compound  case  functional  remark  zero-point part of the Gibbs energy barrier at 25 °C [kJ/mol]  thermal enthalpy part of the Gibbs energy barrier at 25 °C [kJ/mol]  entropic (-TΔS) part of the Gibbs energy barrier at 25 °C [kJ/mol]
wet-etch step in which aqueous F⁻ together with NH4⁺ breaks the Si-O bond of Si(OSiH3)3-OH (cluster model for SiO2)  associative reaction path, 1 M etchant as a preformed complex, 3 added explicit waters  ωB97M-V/SMD//B3LYP-D4  this method missed its lab check  4.9  0.7  53.2